First-principles data

Compound	Space group	System	Theory	Result
AuK2Sb	Cmcm	-	Boltzmann equation in r2SCAN	mean width of the phonons, as a share of their frequency, at 300 K by the Boltzmann equation in r2SCAN 8.25 %
AlBaGaO4	C2	-	Boltzmann equation in r2SCAN	mean width of the phonons, as a share of their frequency, at 300 K by the Boltzmann equation in r2SCAN 9.17 %
FeMnO6Y2	P2_1/c	temperature: 300	Boltzmann equation in r2SCAN	mean width of the phonons, as a share of their frequency, at 300 K by the Boltzmann equation in r2SCAN 2.47 %; share of the lattice thermal conductivity that is tunnelling between modes at 300 K by the Boltzmann equation in r2SCAN 11.98 %
Ag4Se5Te	Pm	temperature: 300	Boltzmann equation in r2SCAN+rVV10	mean width of the phonons, as a share of their frequency, at 300 K by the Boltzmann equation in r2SCAN 24.81 %
Mg4Se5Zn	Cmc2_1	temperature: 300	Boltzmann equation in r2SCAN	mean width of the phonons, as a share of their frequency, at 300 K by the Boltzmann equation in r2SCAN 0.78 %; share of the lattice thermal conductivity that is tunnelling between modes at 300 K by the Boltzmann equation in r2SCAN 2.22 %
langasite	P3	-	Boltzmann equation in r2SCAN	mean width of the phonons, as a share of their frequency, at 300 K by the Boltzmann equation in r2SCAN 8.18 %
Br4Na2Zn	Pnma	-	Boltzmann equation in r2SCAN	mean width of the phonons, as a share of their frequency, at 300 K by the Boltzmann equation in r2SCAN 7.56 %
MoN2Ti	P6_3/mmc	temperature: 300	Boltzmann equation in r2SCAN	mean width of the phonons, as a share of their frequency, at 300 K by the Boltzmann equation in r2SCAN 2.89 %; share of the lattice thermal conductivity that is tunnelling between modes at 300 K by the Boltzmann equation in r2SCAN 4.36 %
C3Sc4	I-43d	-	Boltzmann equation in r2SCAN+rVV10	mean width of the phonons, as a share of their frequency, at 300 K by the Boltzmann equation in r2SCAN 0.97 %
Hg3SeTe2	Imm2	-	Boltzmann equation in r2SCAN	mean width of the phonons, as a share of their frequency, at 300 K by the Boltzmann equation in r2SCAN 10.29 %
BrGaLu	P-3m1	-	Boltzmann equation in r2SCAN+rVV10	mean width of the phonons, as a share of their frequency, at 300 K by the Boltzmann equation in r2SCAN 1.08 %
Hg4SSe3	P-43m	temperature: 300, grain: 20	Boltzmann equation in r2SCAN+rVV10	mean width of the phonons, as a share of their frequency, at 300 K by the Boltzmann equation in r2SCAN 29.20 %
In2STe2	R3m	temperature: 300	Boltzmann equation in r2SCAN+rVV10	mean width of the phonons, as a share of their frequency, at 300 K by the Boltzmann equation in r2SCAN 9.00 %
CuHg2InS4	I-4	temperature: 300	Boltzmann equation in r2SCAN	mean width of the phonons, as a share of their frequency, at 300 K by the Boltzmann equation in r2SCAN 3.86 %; share of the lattice thermal conductivity that is tunnelling between modes at 300 K by the Boltzmann equation in r2SCAN 10.03 %
Bi3AsTe6	R3m	-	Boltzmann equation in r2SCAN+rVV10	mean width of the phonons, as a share of their frequency, at 300 K by the Boltzmann equation in r2SCAN 23.19 %
AsK2S3	P2_1/c	temperature: 300	Boltzmann equation in r2SCAN	mean width of the phonons, as a share of their frequency, at 300 K by the Boltzmann equation in r2SCAN 14.29 %
BrPZn2	I-42d	-	Boltzmann equation in r2SCAN	mean width of the phonons, as a share of their frequency, at 300 K by the Boltzmann equation in r2SCAN 8.49 %
Tl3VS4	I-43m	-	Boltzmann equation in r2SCAN	mean width of the phonons, as a share of their frequency, at 300 K by the Boltzmann equation in r2SCAN 14.90 %